With DFT (PBEsol), we obtain for Zr3RhNiAuZn3 [P3, #143] a density of states within about 0.4 eV of the Fermi level of 0.640 states/eV per atom.

Calculations on an O-for-N substitution (O(N)) (site 6 of 7) in HfZr5TiN7 [Cm, #8] (sublattice concentration 1/21) with r2SCAN meta-GGA yield a density of states within about 0.4 eV of the Fermi level of 0.341 states/eV per atom.